DFT results

| Formula | Symmetry | Functional | Remark | Calculated VBM–CBM gap [eV] |
|---|---|---|---|---|
| tetragonal MoY<sub>2</sub>O<sub>6</sub> | P4<sub>2</sub>/mnm | HSE06 | - | 3.27 |
| tetragonal CaGeP | P4/nmm | r2SCAN | - | 0.00 |
| tetragonal Pd<sub>7</sub>As<sub>2</sub>Te | I4/mmm | HSE06 | - | 0.00 |
| Bi2FeIrO8 | Cmmm | r2SCAN+U | - | 0.00 |
| PrHAt2 | R3m | r2SCAN+rVV10 | 4f levels left out | 2.82 |
| triclinic C<sub>10</sub>H<sub>32</sub>CuN<sub>2</sub>O<sub>14</sub>P<sub>4</sub> | P-1 | HSE06 | - | 4.76 |
| cubic VMnK<sub>2</sub>F<sub>6</sub> | Fm-3m | HSE06 | - | 3.22 |
| triclinic MoS<sub>2</sub>O<sub>8</sub> | P-1 | HSE06 | - | 1.93 |